First-principles data

CHCC(ads) on Ni(111) by rev-vdW-DF2 → shortest C–Ni bond length between adsorbate and surface 1.87 angstrom, length of the longest C-C bond within the adsorbed species 1.37 angstrom, C–H bond length in the adsorbate 1.10 angstrom
cyclo[C(CCH2)CHCHCHCH] adsorbed on the Ni-terminated (100) surface of δ-Ni2Si (lattice axes b < a < c) by rev-vdW-DF2 → shortest C–Ni bond length between adsorbate and surface 1.98 angstrom, length of the longest C-C bond within the adsorbed species 1.46 angstrom
CO on bare NiSi(010), Miller indices referred to the Pnma cell with b as the short axis, not dissociated, surface concentration 0.89E14 cm-2 by RPBE (remark: the thin slab distorts; the surface is metastable, as it has a lower form) → shortest bond from adsorbate C to surface Ni 1.81 angstrom
COS on an initially clean (110) surface of NiAl, not dissociated, surface concentration 1.08E14 cm-2 by rev-vdW-DF2 (remark: at best metastable, as a reacted form is lower in r2SCAN+rVV10) → shortest bond from adsorbate C to surface Ni 1.91 angstrom